DFT results

SnSbTe₂I [#150] was studied in hybrid DFT (HSE06), where its calculated band gap equals 1.0 eV. Within DFT (r2SCAN), Hf3N [R-3m] is found to have a volume of 17 Å³/atom. silicon(IV) oxide [#166] (gap: G0W0) was studied in G0W0 from r2SCAN, where its calculated least direct gap by G0W0, before the exciton equals 9.17 eV. Within DFT (r2SCAN), In₂Hf₅H₄ [#139] is found to have a volume of 15 Å³/atom. a (0001)-oriented Zn₅BeLi₁₈P₃ surface [#157] was studied in DFT (PBEsol), where its surface energy equals 0.7 J/m2. Within DFT (r2SCAN), Al₃Nd₇LiNaO₁₆ [#8] (remark: 4f moments left out) is found to have a net moment of 0.0 μB/atom. Within DFT (r2SCAN), Na2GeO3 [Cmc21] is found to have a hole self-trapping energy of 0.82 eV and a depth of the self-trapped hole's level of 2.00 eV. a (011)-oriented NbRhCa₂O₆ surface [#14] was studied in DFT (r2SCAN) (remark: may be polar), where its surface energy equals 1.9 J/m2. Au₄Ti₅ [#139] was studied in DFT (r2SCAN) (remark: with spin-orbit coupling), where its energy above competing phases equals 56 meV/atom. Within DFT (r2SCAN), VW2ReO12 [P-1] is found to have an energy of formation of -2.1 eV/atom. Within DFT (r2SCAN), BiNaSiO₅ [#2] is found to have a net moment of 0.0 μB/atom. Within r2SCAN+rVV10, Ba₂Na₂O₃ [#194] is found to have a net moment of 0.0 μB/atom.